Compound; Space group; Case; Functional; Remark; Result
hawleyite (cadmium monosulfide); -; ε_biax = -1.5% in the (001) plane; PET-OMat-S (machine-learned potential); -; "ΔE vs. the undeformed cell 1.953 meV per atom; avg. in-plane stress (+ = tension) -0.786 GPa"
sodalite-type Cd4Al6O12S; -; -2% axial strain in the [111] direction; PET-OMat-S+D3(BJ) (machine-learned potential); -; "ΔE vs. the undeformed cell 1.831 meV per atom; applied uniaxial stress (σ > 0 for tension) -1.872 GPa"
B1 aluminium nitride; -; +2% biaxial strain in (111), no Poisson relaxation; r²SCAN; -; "ΔE vs. the undeformed cell 15.31 meV per atom; avg. in-plane stress (+ = tension) 14.30 GPa"
InGa3Te4; P3m1; +1.5% uniaxial strain along [1-100]; r2SCAN+D4; -; "ΔE vs. the undeformed cell 1.439 meV per atom; applied uniaxial stress (σ > 0 for tension) 0.952 GPa"
Ta2NbN3; Cm; +2% biaxial strain in (001), no Poisson relaxation; SevenNet-0 (machine-learned potential); -; "ΔE vs. the undeformed cell 19.62 meV per atom; avg. in-plane stress (+ = tension) 13.66 GPa"
InGaPAs; R3m; ε_biax = +0.5% in the (0001) plane; GFN1-xTB (tight binding); -; "ΔE vs. the undeformed cell 0.430 meV per atom; avg. in-plane stress (+ = tension) 0.562 GPa"
MoSe2; -; sheet, -1.5% biaxial strain in its plane; PBE; -; "ΔE vs. the undeformed cell 6.672 meV per atom; mean in-plane 2D stress (positive = tensile) -2.074 N/m"
wurtzite InP; P63mc; +1% biaxial strain in the (0001) plane; PET-OMAD-S+D3(BJ) (machine-learned potential); -; "ΔE vs. the undeformed cell 2.058 meV per atom; avg. in-plane stress (+ = tension) 1.325 GPa"
HfMo3N4; P2/m; ε_biax = -1% in the (001) plane; MACE-MPA-0 (machine-learned potential); -; "ΔE vs. the undeformed cell 3.908 meV per atom; avg. in-plane stress (+ = tension) -6.076 GPa"
hexagonal delafossite copper scandium oxide; -; ε_biax = -2% in the (0001) plane; rigid-ion Morse (force field); -; "ΔE vs. the undeformed cell 8.997 meV per atom; avg. in-plane stress (+ = tension) -5.880 GPa"
ordered NbAs0.25P0.75; C2; ε_biax = +0.8% in the (001) plane; PBEsol; -; "ΔE vs. the undeformed cell 2.656 meV per atom; avg. in-plane stress (+ = tension) 3.457 GPa"
ordered Cd0.5Hg0.5Se; P3m1; +1.5% axial strain in the [1-100] direction; PET-OMat-S (machine-learned potential); -; "ΔE vs. the undeformed cell 0.858 meV per atom; applied uniaxial stress (σ > 0 for tension) 0.607 GPa"
Ba2ScNbO6; P4/mmm; uniaxially strained by +1% along [110], zero transverse strain; r²SCAN; -; "ΔE vs. the undeformed cell 1.082 meV per atom; applied uniaxial stress (σ > 0 for tension) 2.944 GPa"
Ge5SiN8; I-4; +2% biaxial strain in the (001) plane; r²SCAN; -; "ΔE vs. the undeformed cell 8.329 meV per atom; avg. in-plane stress (+ = tension) 6.076 GPa"
ordered Ge0.25Si0.75; P2/m; uniaxially strained by +1% along [100], zero transverse strain; PET-OMAD-S (machine-learned potential); -; "ΔE vs. the undeformed cell 1.131 meV per atom; applied uniaxial stress (σ > 0 for tension) 1.750 GPa"
Zr2TiGeO8; Cm; +3% biaxial strain in the (100) plane; LDA; -; "ΔE vs. the undeformed cell 15.26 meV per atom; avg. in-plane stress (+ = tension) 6.120 GPa"
Ba2ZrTiO6; P4/mmm; ε_biax = -4.5% in the (001) plane; PBE; doubtful; ΔE vs. the undeformed cell 67.18 meV per atom
WCrSe4; P-6m2; +1.5% [1-100]/[0001] shear strain; rev-vdW-DF2; -; "ΔE vs. the undeformed cell 0.217 meV per atom; tangential stress 0.239 GPa"
hexagonal gallium monophosphide; -; ε_biax = +1.5% in the (0001) plane; GFN1-xTB (tight binding); -; "ΔE vs. the undeformed cell 4.767 meV per atom; avg. in-plane stress (+ = tension) 2.188 GPa"
Hf3Zr2S3Se7; P3m1; ε_biax = +1.5% in the (0001) plane; r2SCAN+D3(BJ); -; "ΔE vs. the undeformed cell 5.036 meV per atom; avg. in-plane stress (+ = tension) 2.155 GPa"
Co2Al5; P63/mmc; ε_biax = +0.8% in the (0001) plane; MEAM (force field); -; "ΔE vs. the undeformed cell 0.813 meV per atom; avg. in-plane stress (+ = tension) 1.204 GPa"
2H beta-gallium monoselenide; -; ε_biax = +2.4% in the (0001) plane; r2SCAN+D3(BJ); -; "ΔE vs. the undeformed cell 9.951 meV per atom; avg. in-plane stress (+ = tension) 2.753 GPa"
YCuOS; Pmm2; +2.4% biaxial strain in the (001) plane, other dimensions held; r²SCAN; -; "ΔE vs. the undeformed cell 15.80 meV per atom; avg. in-plane stress (+ = tension) 6.068 GPa"
magnesium silicon nitride (MgSiN2); R3m; ε_biax = -1.5% in the (0001) plane; rSCAN; -; "ΔE vs. the undeformed cell 6.743 meV per atom; avg. in-plane stress (+ = tension) -6.787 GPa"
KRb3Ni2O4; Amm2; ε_biax = -1.2% in the (001) plane; r²SCAN; doubtful: it includes the strain energy of another functional's geometry; ΔE vs. the undeformed cell -2.459 meV per atom
ordered AlP0.75As0.25; Amm2; ε_biax = +2% in the (001) plane; GFN1-xTB (tight binding); -; "ΔE vs. the undeformed cell 4.922 meV per atom; avg. in-plane stress (+ = tension) 1.772 GPa"
ordered W0.5Mo0.5S2; R3m; -0.75% axial strain in the [1-100] direction; GFN1-xTB (tight binding); doubtful: it relaxed to a cell whose proportions differ from the given one's by over 8%; "ΔE vs. the undeformed cell 0.538 meV per atom; applied uniaxial stress (σ > 0 for tension) -1.317 GPa"
GeSi5; C2/m; -2% uniaxial strain along [010]; GFN1-xTB (tight binding); -; "ΔE vs. the undeformed cell 3.401 meV per atom; applied uniaxial stress (σ > 0 for tension) -2.478 GPa"
ZnSnPAs; I212121; -1.5% axial strain in the [001] direction; PBEsol; -; "ΔE vs. the undeformed cell 1.151 meV per atom; applied uniaxial stress (σ > 0 for tension) -0.981 GPa"
CoNi7Al8; Pmmm; +0.5% biaxial strain in the (001) plane; MACE-MPA-0 (machine-learned potential); -; "ΔE vs. the undeformed cell 0.327 meV per atom; avg. in-plane stress (+ = tension) 0.884 GPa"
Zn2SnGeO6; R3; +1.6% biaxial strain in (10-10), no Poisson relaxation; SevenNet-0 (machine-learned potential); -; "ΔE vs. the undeformed cell 6.742 meV per atom; avg. in-plane stress (+ = tension) 5.983 GPa"
Zr3Ge3N8; R3; ε_biax = +0.8% in the (0001) plane; SevenNet-l3i5 (machine-learned potential); doubtful: it relaxed to a cell whose proportions differ from the given one's by over 8%; "ΔE vs. the undeformed cell 1.209 meV per atom; avg. in-plane stress (+ = tension) 1.837 GPa"